According to r2SCAN, a Ga atom (bonded to 4 O; 3.28 Å from the defect) at interstitial H (charge -1; as a hydroxyl; nearest metals Ga at 2.4 Å, In at 2.6 Å, In at 2.6 Å, Zn at 3.0 Å and Ga at 3.2 Å) in amorphous InGaZnO4 cooled from the melt at 270 K/ps (remark: not checked against measurements; a learned potential made the glass; it may ionize in a larger cell; metals trap two of the electrons, and in HSE06 such forms are almost never as stable as charge +1; includes a lasting rearrangement of the glass; without the cell's charged background, about 0.2 eV higher per unit of positive charge; with the core hole its sign may differ) has an initial-state Ga 1s binding-energy shift (relative to its element's mean in the defect-free film) of -0.33 eV and an initial-state Ga 1s binding-energy shift (relative to the same atom without the defect) of -0.02 eV. According to optB88-vdW on rev-vdW-DF2 geometries, an ordered monolayer of the silanetriol C11H24O3Si (O-H* + R-Si(OH)3 → O-Si(OH)2R* + H2O, R = undec-10-enyl) on α-cristobalite SiO2(101) surface with 4.9 single silanol groups per nm² (4.9 molecules per nm², 2 per cell) (remark: this kind of calculation missed its lab check; such changes were mostly too negative; the silanes aren't cross-linked) has a change in work function on coating (the step in the vacuum level, with no band bending) of 0.26 eV. At the transition-state theory on r2SCAN+rVV10 level, the reaction N-SiH3* + N → N-SiH2* + NH (hydrogen abstraction by a radical; following N-H* + SiH3(NiPr2) → N-SiH3* + HNiPr2; the grafted Si is bonded to one NH of the surface) on β-Si3N4(0001) with NH2 at 6.0 × 10¹⁴ cm⁻² and NH at 6.0 × 10¹⁴ cm⁻² (1.50 nm² cell) (remark: not checked against measurements) shows a log10 of the rate of crossing the barrier in s⁻¹ (from the gas at 1 Torr, per free site, 100 °C) of 2.7, a log10 of the rate of crossing the barrier in s⁻¹ (from the gas at 1 Torr, per free site, 200 °C) of 3.2, a log10 of the rate of crossing the barrier in s⁻¹ (from the gas at 1 Torr, per free site, 300 °C) of 3.5, a log10 of the rate of crossing the barrier in s⁻¹ (from the gas at 1 Torr, per free site, 400 °C) of 3.7 and a log10 of the rate constant of crossing the barrier in s⁻¹ (from the adsorbed state, 100 °C) of 8.9. At the PBEsol level, the band of the rock of CH2 bonded to C and S (mixed with the rock of CH3 bonded to C; one mode per cell) at the reacting site after the step EtSH → SEt* + H* (EtSH dissociates at a bond to H) on bare Ru(0001) (1.0 nm² cell) (remark: such values missed their lab check in r2SCAN+rVV10; the product may have lower forms) shows a harmonic wavenumber of 728 cm-1. At the transition-state theory on rev-vdW-DF2//r2SCAN+rVV10 (no better than guessing on published processes) level, the initial uptake of tricarbonyl(trimethylenemethane)ruthenium with no inhibitor on bare Ru(0001) versus amorphous SiO2 with 4.1 F per nm² (precursor at 10 Pa) (remark: this method missed its lab check on sticking probabilities; first steps on ideal surfaces, not a film's selectivity; one patch of a glass that a learned potential made; the slab has a lower form; this approach missed its lab check on selectivity; uptake on Ru(0001) may be too high; uptake on fluorinated SiO2 may be too low) shows a log10 of the uptake rate on Ru(0001) over that on fluorinated SiO2 (150 °C) of 22.4, a log10 of the uptake rate on Ru(0001) over that on fluorinated SiO2 (250 °C) of 18.8 and a log10 of the uptake rate on Ru(0001) over that on fluorinated SiO2 (350 °C) of 16.3. According to CCSD(T)//ωB97X-D3(BJ), the vapor-phase ligand metathesis of Si(CH3)4 with SiH2Cl2 giving SiCl(CH3)3 and SiH2ClCH3 (remark: not checked against measurements) has a reaction enthalpy at 298 K of -25.0 kJ/mol. According to r2SCAN, the N-N pair (N_{i}–N_{i}) in Si (charge 0, C2h symmetry, atom: the other of the defect's two N, with 3 Si as neighbours) has an on-site force constant (stiffest axis, with all other atoms held) of 47.4 eV/Å², an on-site force constant (middle axis, with all other atoms held) of 22.1 eV/Å² and an on-site force constant (softest axis, with all other atoms held) of 4.42 eV/Å². At the r2SCAN on HSE06 geometries level, a Hf vacancy defect (v_{Hf}) in monoclinic HfO2 in P2_1/c (charge -1, spin 1/2, about C1 symmetry, nucleus: Hf with 7 O at 2.04 to 2.36 Å, 3.3 Å from the atom with the most spin) (remark: the state is in doubt; the isotropic part lacks core polarization) shows an isotropic ¹⁷⁷Hf hyperfine coupling a of -4.38 MHz and an axial ¹⁷⁷Hf hyperfine coupling b (A∥ = a + 2b) of 0.16 MHz.